Computed values

r²SCAN predicts that La3InO6 (R3) has a V/N of 16.1 A^3/atom. r²SCAN gives Sr3WTe5 (P2/m) a V/N of 34.5 A^3/atom.